Calculated properties

formula; space group; system; functional; density of states within about 0.2 eV of the Fermi energy [states/eV per atom]; avg. Fermi velocity vF [10⁵ m/s]
monoclinic PdNi3 intermetallic; C2/m; ISPIN = 1; DFT-r2SCAN; 2.736; 1.794